DFT results

Within GFN1-xTB (tight binding), a neutral vacancy (site 2 of 2) in R8 germanium (calculated in a cell of 32 atoms) is found to have a density of states N(E) averaged over approximately E_F ± 0.4 eV of 0.308 states/eV per atom.
Within DFT-PBE, the (110) surface of Heusler MnNi2Sn (Fm-3m) (6.3 Å film) is found to have a vacuum work function of 4.3 eV.
Within optB86b-vdW, a (001) film of NiCu6 (about 8 Å thick ({311} on the underlying cubic axes), with Ag for the outermost Cu) is found to have a density of states N(E) averaged over approximately E_F ± 0.2 eV of 0.409 states/eV per atom.
Within HSEsol, a MgZnSSe(11-20) slab (P3m1, #156) (thickness t = 4.1 Å) is found to have an ionisation energy of 7.1 eV.
a TaMo2(001) slab (Cmcm, #63) (thickness t = 6.7 Å) was studied in WC, where its vacuum work function equals 4.5 eV.
Within DFT (LDA), the (010) surface of Pt2GeSi (P21/m) (3.7 Å film) is found to have a vacuum work function of 5.1 eV.
a hexagonal Laves phase YOs2(10-10) slab (thickness t = 4.5 Å) was studied in DFT-PBEsol, where its density of states N(E) averaged over approximately E_F ± 0.2 eV equals 1.391 states/eV per atom.
A titanium-for-bismuth substitution in cesium silver bismuth chloride double perovskite (1 out of 4) was studied in DFT-PBE, where its cell parameter a equals 10.85 angstrom, its average distance from the dopant site to its 6 nearest neighbors equals 2.459 angstrom and its per-atom volume change ΔV/V_0 equals -2.647 %.
Within DFT-PBEsol, an iron-for-cobalt substitution (next to 6 Co, 6 Ge and 1 Si) in Co4SiGe3 (R3, #146) (-1% biaxial strain in the (0001) plane (cubic {111}), 25% Fe substitution) is found to have a net magnetic moment of the simulation cell (spin only) of 1.075 μB and a largest on-site spin moment of 0.546 μB.
Within DFT-PBE, a zinc-blende ZnTe(110) slab (thickness t = 6.4 Å) is found to have a surface energy γ of 0.3 J/m². Measurements on it find a surface energy of 0.56 J/m² ((110) face, fracture energy, fracture experiments).
Within RPBE, a Li2ClI(11-20) slab (R-3m, #166) (thickness t = 6.0 Å) is found to have an ionisation energy of 5.4 eV.
BaZrAl4Si2Ge2 (P2/m) was studied in MACE-MPA-0 (machine-learned potential), where its enthalpy of formation equals -0.2 eV atom⁻¹.